Calculated properties

LAK on r2SCAN geometries predicts that an O atom (bonded to 2 In and 1 Zn; 3.48 Å from the defect) at interstitial H (charge +1; as a hydroxyl; nearest metals Zn at 2.4 Å, In at 2.6 Å, In at 2.7 Å, Ga at 2.9 Å and In at 3.4 Å) in InGaZnO4 in a low-density amorphous state at 5.53 g/cm³ (remark: such values missed their lab check; a learned potential made the glass; includes a lasting rearrangement of the glass) has an oxygen-17 quadrupolar coupling C_Q of 4.81 MHz.